| crystal | space group | case | method | result |
|---|---|---|---|---|
| Ca5Ag | P4/mmm | - | HISS+SOC | calculated band gap 0.00 eV |
| SrMg3Ag2 | P6/mmm | - | r2SCAN | density of states within about 0.4 eV of the Fermi level 0.487 states/eV per atom |
| Ga4AlAsSb4 | Cm | - | r2SCAN | lattice constant a 7.418 Å; lattice constant b 4.286 Å; lattice constant c 17.66 Å; density 5.185 g/cm³; mean distance to the nearest neighbour 2.596 Å; mean distance from As to its 4 nearest neighbours 2.547 Å |
| YNiCu | Pmma | neutral Y vacancy, 24-atom cell | HSE06 | density of states within about 0.4 eV of the Fermi level 0.417 states/eV per atom |